formula  symmetry  theory  compression modulus [GPa]
Ga2Al2P3Cl3  C2  PET-OMat-S (machine-learned potential)  54